## C [Fd-3m], Te on C's site, charge +2, no free-carrier scattering
PBEsol (partly with r2SCAN force constants) + T-matrix and Boltzmann transport results
remark: the same calculation in r2SCAN missed its lab check on dopants that give free carriers; from a small supercell, whose images affect the defect strongly
threshold defect concentration (lowering the lattice thermal conductivity at 300 K by 10%): 1.1e+18 cm⁻³
threshold defect concentration (lowering the lattice thermal conductivity at 300 K by 50%): 1.7e+19 cm⁻³

## gas-phase ion-pair formation e⁻ + SnCl2(py) → SnCl(py)⁺ + Cl⁻ + e⁻, py: pyridine
r2SCAN-D4//ωB97X-D3(BJ) results
remark: not checked against measurements
thermochemical threshold energy at 0 K: 6.34 eV

## amorphous In-Ga-Zn oxide (In:Ga:Zn = 2:1:1), In atom (neighbours O at 2.08, 2.15, 2.21, 2.21, 2.23 and 2.37 Å; nearest metal In at 3.04 Å; 2.6 Å from the defect) at interstitial H (charge +1; as a hydroxyl; nearest metals Ga at 2.5 Å, In at 2.6 Å, In at 2.6 Å, Zn at 2.8 Å and In at 2.9 Å)
LAK ΔSCF on r2SCAN geometries results
remark: not checked against measurements; a learned potential made the glass; without the cell's charged background, about 0.2 eV higher per unit of positive charge
core-level In 3d binding-energy shift (relative to its element's mean in the defect-free film): -0.15 eV

## amorphous InGaZnO₄ generated with a cooling rate of 3 K/ps, In atom (bonded to 6 O; 2.82 Å from the defect) at interstitial H (charge -1; as a hydroxyl; nearest metals Zn at 2.3 Å, Ga at 2.3 Å, In at 2.5 Å, Ga at 2.8 Å and In at 2.8 Å)
LAK on r2SCAN geometries results
remark: such values missed their lab check, which had only other elements; a learned potential made the glass; it may ionize in a larger cell; metals trap two of the electrons, and in HSE06 such forms are almost never as stable as charge +1
quadrupole coupling C_Q of ¹¹⁵In: 202 MHz

## reaction Ir(acac)(CO)2* → Ir(acac)(CO)* + CO* on Ir(111) precovered with 7.4 O per nm², 1.61 nm² cell, acac: acetylacetonate
rev-vdW-DF2 results
Ir-C distance in the transition state (breaking bond): 3.00 Å
magnitude of the transition state's imaginary frequency (rigid slab): 48 cm-1
net Bader charge on the adsorbate in the transition state: 0.12 e

## atomic Cl adsorbed on bare IrO2(110), coverage 0.83 per nm²
RPBE results
remark: the same calculation in r2SCAN+rVV10 missed its lab check; the thin slab distorts
adsorption energy (negative if bound): -2.84 eV
adsorption energy (against half a free Cl2 molecule): -1.55 eV

## clean Ge(001) 2×1, reaction Si2H6(g) → Si2H5* + H* (dissociative adsorption; Si2H5 goes to the Ge atom and H to the Ga atom) at the two atoms of one dimer (bare Ge and bare Ga), A = 2.56 nm² per surface cell
r2SCAN+rVV10 results
zero-point correction to the activation barrier (from the adsorbed state): -0.03 eV
zero-point correction to the transition-state energy (relative to the separated reactants): -0.02 eV
zero-point correction to the adsorption energy before reaction: 0.02 eV
zero-point correction to the reaction energy (from the separated reactants to the product): 0.00 eV

## clean ruthenium (0001) surface, reaction [C7H5O]* + Ru(tmm)(CO)3 → [C7H5O]Ru(tmm)(CO)2* + CO (Ru(tmm)(CO)3 = tricarbonyl(trimethylenemethane)ruthenium) at a full inhibitor layer of benzaldehyde (bound by benzaldehyde → C7H5O* + ½ H2; 2.5 per nm²), 1.57 nm² surface unit cell, gas-phase pressure of 10 Pa
transition-state theory on r2SCAN+rVV10 results
remark: not checked against measurements; an unconfirmed saddle; with estimated vibrations
log10 of the net rate per site in s⁻¹, ignoring competing reactions (150 °C): -13.3
log10 of the net rate per site in s⁻¹, ignoring competing reactions (250 °C): -11.0
log10 of the net rate per site in s⁻¹, ignoring competing reactions (350 °C): -9.4

## reaction Rh(acac)3* → Rh(CH3C(O)CHC(CH2)O)(acac)2* + H* on Rh(111) precovered with 5.1 H per nm², 1.57 nm² cell, acac: acetylacetonate
rev-vdW-DF2 results
remark: this method missed its lab check on clean surfaces' barriers
activation barrier from the adsorbed reactant: 0.43 eV
energy of the transition state less that on the clean surface, both relative to the gas: 0.14 eV

## bare Si0.5Ge0.5(100), with buckled dimers (p(2×2)), etch step Cl2(g) → Cl (on 1 Ge) + Cl (on 1 Si) (Cl2 breaking its Cl-Cl bond), simulation cell of 1.22 nm²
RPBE//r2SCAN+rVV10 results
remark: not checked against measurements; one random arrangement of the alloy
reaction energy (from the separated reactants to the product): -3.86 eV

## amorphous InGaZnO₄ with an amorphous SiO₂ overlayer (model #2), Ga atom (bonded to 5 O at 1.83 to 2.06 Å; 4.8 Å into the amorphous InGaZnO4 from the interface) in a stack
HSE06 ΔSCF results
remark: atoms' shifts narrowly missed their lab check; one small model of the interface
core-level Ga 2p binding-energy shift (relative to the mean line inside the amorphous InGaZnO4): 0.20 eV

## C14 Laves phase Li2Ca [P63/mmc], r2SCAN structure
r2SCAN + Boltzmann transport with a constant relaxation time results
remark: this method missed its lab check on Hall coefficients for a constant mean free path; a component's sign depends on the scattering that is assumed
ordinary weak-field Hall coefficient at 295 K (negative if electron-like) (field along a): -2.70 ×10⁻¹⁰ m³/C
ordinary weak-field Hall coefficient at 295 K (negative if electron-like) (field along c): -2.71 ×10⁻¹⁰ m³/C
ordinary weak-field Hall coefficient at 295 K (negative if electron-like) (averaged over directions): -2.70 ×10⁻¹⁰ m³/C